Simulation summary

1. ZnCuCl$_{4}$ (#115), (001)-plane biaxial strain: -2.25%, cell clamped out of plane: PBE+D3(BJ) net magnetization 0.1 μB per atom
2. PdNi (#166): r2SCAN net magnetization 0.6 μB per atom
3. ScAlO3 (Cm): PBE average distance from the Sc site to its first coordination shell 2.110 angstrom
4. TiHfSnPbO$_{6}$ (#216): PBEsol electron effective mass m* 0.25 mₑ